r²SCAN run on CePtGa₃ intermetallic (I4mm) finished: ΔH_f = -0.9 eV per atom
r2SCAN+rVV10 run on Cs₂SnP₂ (cesium tin phosphide) (Ibam) finished: ΔH_f = -0.5 eV per atom
r²SCAN run on SrCu₄Ag intermetallic (F4̄3m) finished: ΔH_f = 0.0 eV per atom
r²SCAN run on Sc₈Te (scandium telluride) (P6̄2m) finished: ΔH_f = -0.3 eV per atom